Compound	System	Method	Result
gaseous W(CO)5(NMe3)	name: pentacarbonyl(trimethylamine)tungsten	ωB97M-V//ωB97X-D3(BJ)	W 5d component of the MO emptied upon vertical ionization 62 %; O 2p component of the MO emptied upon vertical ionization 20 %; C 2p component of the MO emptied upon vertical ionization 14 %; root-mean-square orbital radius r_rms of the electron removed by vertical ionization 1.9 Å
gaseous W(CO)4(NCMe)	name: (acetonitrile)tetracarbonyltungsten	ωB97M-V//ωB97X-D3(BJ)	W 5d component of the MO emptied upon vertical ionization 51 %; C 2p component of the MO emptied upon vertical ionization 19 %